DFT-HSE06 gives AlCuRuPt [P4$_2$/mmc, No. 131] (remark: doubtful) an atomic volume of 13.4 Å3/atom.